1. gaseous LuI2, name: lutetium diiodide: G0W0@ωB97X-D3(BJ)//ωB97X-D3(BJ) (remark: not checked against measurements) electron binding energy of occupied level 1, numbered downward from the highest with degenerate levels taken together 7.2 eV, electron binding energy of occupied level 2, numbered downward from the highest with degenerate levels taken together 10.0 eV, electron binding energy of occupied level 3, numbered downward from the highest with degenerate levels taken together 10.0 eV, electron binding energy of occupied level 4, numbered downward from the highest with degenerate levels taken together 10.4 eV, electron binding energy of occupied level 5, numbered downward from the highest with degenerate levels taken together 11.4 eV, electron binding energy of occupied level 6, numbered downward from the highest with degenerate levels taken together 17.2 eV
2. 3R-moly disulfide [No. 160], point defect Co_Mo: DD-RSH-CAM (remark: less sure for a partly filled d or f shell; this method missed its lab check) (2-/-) CTL below the CBM 0.50 eV
3. a-InGaZnO (In:Ga:Zn = 1:4:1) with one O atom replaced by F, at an O site originally bonded to Ga at 1.83 Å, Ga at 1.87 Å, Ga at 1.97 Å: HISS (remark: a learned potential made the glass; not checked against measurements; one site in one model) Fermi level, counted upwards from the conduction band minimum, at which the ion takes two electrons and parts into a neutral O vacancy and a distant ion (charge +1) 0.11 eV
4. hexagonal carborundum (SiC) [No. 186], C vacancy at the Si core of the sessile vacancy-type Frank partial, 4H polytype, Burgers vector 1/4[0001], line along ⟨11-20⟩, fault plane (0001), lowest core structure found, one defect per 12.3 Å of line: r2SCAN (remark: this method missed its lab check in Si; may include the metastable core's own relaxation) defect–dislocation binding energy at midgap E_F, q = 0 at the core and q = +2 in the bulk, positive for attraction 2.97 eV, binding energy to the dislocation in charge state +2 (positive = attractive) 1.89 eV, binding energy to the dislocation in charge state +1 (positive = attractive) 2.51 eV, binding energy to the dislocation in charge state 0 (positive = attractive) 2.99 eV
5. Si(100)-(2×1), with one H on each dimer atom, etch step (*Si)2(*SiH)Si• + PF5(g) → (*Si)2(*SiH)SiF + PF4(g) (the dangling bond taking F from PF5), 1.18 nm² cell: r2SCAN+rVV10 (remark: other bonds change too) ZPE correction to E_a (adsorbed state → TS) -0.05 eV, ZPE correction to the transition-state energy relative to the separated reactants -0.06 eV, ΔE_ZPE (separated reactants → separated products) -0.06 eV
6. amorphous In-Ga-Zn oxide (In:Ga:Zn = 1:2:1), O atom (bonded to 2 Ga and 1 Zn; 3.82 Å from the defect) at an O vacancy with two H 2.2 and 4.7 Å away (charge +2; as one H on metal and a hydroxyl; the missing O was bonded to 2 In, 1 Ga and 1 Zn; the metals nearest to the vacant site are Zn at 2.0 Å, Ga at 2.1 Å, In at 2.5 Å, In at 2.9 Å and Ga at 3.2 Å): HSE06 on r2SCAN geometries (remark: such values missed their lab check; a learned potential made the glass) C_Q(¹⁷O) 5.28 MHz
7. bulk GaSb (F-43m) in which 1.56% of the gallium sites are occupied by zinc (impurity density 2.7×10²⁰ cm⁻³), periodic array of neutral dopants, at the undoped r2SCAN+rVV10 lattice: r2SCAN (remark: not checked against measurements) calculated lattice-strain component of ΔE_g upon doping 0.007 eV
8. outward diffusion of N at the Rh(100) surface, the most weakly bound atom of an adsorbed layer of 5.2 N atoms/nm² (3 per cell), with the others left on the surface, from its most stable site 2.15 to 4.3 Å deep to that up to 2.15 Å deep: BEEF-vdW + harmonic transition-state theory on rescaled rev-vdW-DF2 geometries and vibrations (remark: not checked against measurements) log₁₀ rate constant (s⁻¹) at 200 °C 1.7, log₁₀ rate constant (s⁻¹) at 300 °C 3.6, log₁₀ rate constant (s⁻¹) at 400 °C 5.0